Simulation summary

At the r²SCAN ΔSCF on r²SCAN+rVV10 geometries level, a surface Hf atom (bonded to 6 O, and to O of the adsorbate; 1.3 Å below the adsorbate-free surface's top heavy atom) beside intact adsorbed H2O2 on bare monoclinic HfO2(-111) (coverage 0.76 per nm²) (remark: its lab check passed, but had no case like this; its calibration, in a metal, may not carry over; at best metastable, as a reacted form is lower; less sure for a transition metal in a compound) shows a Hf 4f7/2 binding energy (referenced to the vacuum level of the adsorbate-free surface, calibrated to one measured line) of 21.59 eV.